First-principles data

MgMnSi in No. 129, +2.4% uniaxial strain along [001] by PBEsol -> lattice parameter a 3.766 Å, c-axis length 6.478 Å, mass density 3.880 g cm⁻³, mean NN distance 2.503 Å, shortest Si nearest-neighbour distance 2.371 Å, longest Si bond length in the first coordination shell 2.371 Å
delta-Pd₂Al₃ in No. 164 by N12 -> density of states within about 0.2 eV of the Fermi energy 0.248 states/eV per atom
Ti2Nb4Mo8AlAg in C2/m, +1.6% uniaxial strain along [100], other dimensions held by r2SCAN -> density of states within about 0.4 eV of the Fermi energy 0.961 states/eV per atom, E_strained − E_unstrained 3.730 meV/atom, stress along the uniaxial loading direction (positive for tension) 4.609 GPa
Ag4TeS5 in I4/m, at 5 GPa by r2SCAN -> density of states within about 0.2 eV of the Fermi energy 0.441 states/eV per atom
Fe₃Co₄Si in No. 123 by PBEsol -> net magnetization 1.72 μ_B/atom
OsTlBr₆ in No. 166, +1.5% uniaxial strain along [11-20] by r2SCAN -> computed bandgap 0.79 eV
Ca2ZnNSb in P21/m, +0.5% biaxial strain in the (100) plane by PET-OMAD-S (machine-learned potential) -> E_strained − E_unstrained 0.361 meV/atom, average in-plane stress (tensile positive) 0.518 GPa
ordered Ga₀.₂Al₀.₈P₀.₄As₀.₆ in No. 160, +5.4% shear strain between [11-20] and [0001] by revPBE0 -> computed minimum vertical band gap 3.134 eV
Ti3InN in Pm-3m, -2.4% biaxial strain in the (111) plane by r2SCAN -> lattice parameter a 4.170 Å, mass density 6.253 g cm⁻³, mean NN distance 2.246 Å, shortest Ti nearest-neighbour distance 2.085 Å, longest Ti bond length in the first coordination shell 2.085 Å, strain component in the direction normal to (111) 3.416 % [experiment: unstrained Ti3InN (cubic, Pm-3m): density = 6.15 g/cm³ (X-ray density); unstrained Ti3InN (perovskite, Pm-3m): a = 4.19 Å]
ZrO2 in P42/nmc, +2.25% shear strain between [001] and [110] by MS1 -> E_strained − E_unstrained 0.313 meV/atom, stress in shear 0.384 GPa
Cd3SbI3 in Pm-3m by r2SCAN -> Poisson's ratio (Hill) 0.307, aggregate compressional wave velocity VP 3.179 km/s, S-wave velocity of the polycrystalline material 1.679 km/s, θD from the mean sound velocity 174.9 K
Co₂IrNi₃Ga₂ in No. 115, +0.75% biaxial strain in the (001) plane by PBEsol+DMFT -> largest long-lived d-shell local moment in the paramagnetic state 1.221 μ_B, largest instantaneous d-electron local moment 1.720 μ_B, mass enhancement m*/m 2.651